DFT results

Q: What does ωB97X-D3(BJ) give for gaseous GeMe2Cl2⁺ (doublet, cation of: dichlorodimethylgermane)?
A: The zero-point energy is 2.026 eV.

Task: estimate the PBE0-D3(BJ)//ωB97X-D3(BJ) result for the gas-phase abstraction Ir(MeCp)(cod) + OH → Ir(cyclo[CH2CH2CHCHCH2CHCHCH])(MeCp) + H2O (cod: 1,5-cyclooctadiene) (remark: the same calculation in ωB97M-V missed its lab check on activation energies).
Answer: activation enthalpy at 298 K (from separated reactants, doublet path) -35.0 kJ/mol